At the r²SCAN+rVV10 level, C11H11BrN2O2S (space group P-1) shows a NN H–N separation of 1.01 Å, a NN C–H separation of 1.08 Å, a NN C–N separation of 1.32 Å, a NN C–O separation of 1.35 Å, a C–C nearest-neighbor distance of 1.37 Å and a NN C–S separation of 1.74 Å. According to r²SCAN+rVV10, Ba2RhCu2 (space group R-3m) has a NN Rh–Cu separation of 2.52 Å and a NN Ba–Cu separation of 2.91 Å. According to r²SCAN+rVV10, Tl2Se5 (space group C2/m, #12) has a Se–Se nearest-neighbor distance of 2.36 Å and a NN Tl–Se separation of 3.28 Å. According to r2SCAN, Na2CaIrO4 (space group P2/m) has a NN Ir–O separation of 2.05 Å, a NN Ca–O separation of 2.28 Å and a NN Na–O separation of 2.31 Å. According to r²SCAN+rVV10, ThLiCsTe3 (space group Cmcm, #63) has a NN Li–Te separation of 2.77 Å, a NN Th–Te separation of 3.12 Å and a NN Cs–Te separation of 3.81 Å. According to r²SCAN+rVV10, CaRbBrCl2 (space group P4/mmm, #123) has a NN Ca–Cl separation of 2.66 Å, a NN Ca–Br separation of 2.83 Å and a NN Rb–Br separation of 3.76 Å. According to r2SCAN, weberite strontium pyroantimonate has a NN Sb–O separation of 1.93 Å and a NN Sr–O separation of 2.37 Å. At the r²SCAN+rVV10 level, CuRb2CsO2 (space group I4/mmm, #139) shows a NN Cu–O separation of 1.78 Å, a NN Rb–O separation of 2.77 Å and a NN Cs–Cu separation of 3.54 Å. At the r2SCAN level, Nb2Fe3Ni (space group R-3m) shows a Fe–Fe nearest-neighbor distance of 2.40 Å, a NN Fe–Ni separation of 2.43 Å and a NN Nb–Ni separation of 2.81 Å. At the r2SCAN level, CaPdO3 (space group P21/m) shows a NN Pd–O separation of 1.96 Å and a NN Ca–O separation of 2.29 Å. According to r2SCAN, W2Ta5 (space group R-3m, #166) has a NN Ta–W separation of 2.72 Å. At the r2SCAN level, Sn3CuCa2 (space group Pmm2, #25) shows a NN Cu–Sn separation of 2.47 Å, a Sn–Sn nearest-neighbor distance of 2.79 Å, a NN Ca–Cu separation of 3.27 Å and a NN Ca–Sn separation of 3.29 Å. At the r²SCAN+rVV10 level, SnBi3Se6 (space group P2_1/m, #11) shows a NN Sn–Se separation of 2.68 Å and a NN Bi–Se separation of 2.74 Å. At the r2SCAN level, Pd2MgSrSi2 (space group P-3m1, #164) shows a NN Pd–Si separation of 2.49 Å, a NN Mg–Pd separation of 2.74 Å and a NN Sr–Si separation of 3.33 Å. According to r2SCAN, HgK2O2 (space group I4/mmm, #139) has a NN Hg–O separation of 1.97 Å and a NN K–O separation of 2.64 Å. According to r²SCAN+U, NpPdNi2O8 (space group Cmmm, #65) has a NN Pd–O separation of 1.94 Å, a NN Ni–O separation of 1.96 Å and a NN Np–O separation of 1.99 Å. At the r²SCAN+U+rVV10 level, Rb2Cu3NpF12 (space group C2) shows a NN Cu–F separation of 1.88 Å, a NN Np–F separation of 2.20 Å and a NN Rb–F separation of 2.90 Å. According to r2SCAN, La2GeSi (space group Cmc2_1, #36) has a NN Ge–Si separation of 2.54 Å and a NN La–Si separation of 3.16 Å. According to r2SCAN, NiCu14Sn (space group Amm2) has a Cu–Cu nearest-neighbor distance of 2.49 Å and a NN Ni–Sn separation of 2.55 Å. At the r2SCAN level, ZnAg3 (space group P4/mmm, #123) shows a NN Ag–Zn separation of 2.74 Å and an Ag–Ag nearest-neighbor distance of 2.91 Å. At the r2SCAN level, V3Fe4Al (space group Pmmm) shows a NN V–Fe separation of 2.48 Å and a NN Fe–Al separation of 2.54 Å. At the r²SCAN+rVV10 level, In6Nb2Cs13As10 (space group P-1, #2) shows a NN Nb–As separation of 2.38 Å, a NN In–As separation of 2.78 Å, a NN Cs–As separation of 3.46 Å and a NN Cs–In separation of 3.70 Å. According to r²SCAN+rVV10, C5H4Br2CuN (space group P2_1/c, #14) has a NN H–C separation of 1.08 Å, a NN N–C separation of 1.34 Å, a C–C nearest-neighbor distance of 1.38 Å, a NN C–Br separation of 1.90 Å, a NN N–Cu separation of 1.99 Å and a NN Cu–Br separation of 2.46 Å. At the r2SCAN level, NpBiF (space group C2/m, #12) shows a NN Np–F separation of 2.41 Å and a NN Bi–F separation of 3.01 Å. According to r2SCAN, ScZrCo4 (space group F-43m) has a Co–Co nearest-neighbor distance of 2.44 Å, a NN Sc–Co separation of 2.86 Å and a NN Zr–Co separation of 2.86 Å. At the r2SCAN level, Zn3Au13 (space group P4mm, #99) shows a NN Au–Zn separation of 2.81 Å and an Au–Au nearest-neighbor distance of 2.85 Å. According to r2SCAN, 6R-calcium disilicide has a Si–Si nearest-neighbor distance of 2.38 Å and a NN Ca–Si separation of 3.01 Å. At the r2SCAN level, CuBaGe (space group P-6m2, #187) shows a NN Cu–Ge separation of 2.45 Å and a NN Ba–Cu separation of 3.50 Å. At the r2SCAN level, Nb6FeRu (space group I4/mmm) shows a NN Nb–Fe separation of 2.76 Å, a NN Nb–Ru separation of 2.76 Å and a Nb–Nb nearest-neighbor distance of 2.81 Å. According to r2SCAN, MoWNb3 (space group C2/m, #12) has a W–W nearest-neighbor distance of 2.73 Å and a NN Nb–Mo separation of 2.75 Å. At the r2SCAN level, K2AgNbO4 (space group I-4) shows a NN Nb–O separation of 1.86 Å, a NN Ag–O separation of 2.32 Å and a NN K–O separation of 2.59 Å. At the r2SCAN level, Ga2Pd3Y (space group P6/mmm, #191) shows a NN Pd–Ga separation of 2.54 Å and a NN Y–Ga separation of 3.19 Å.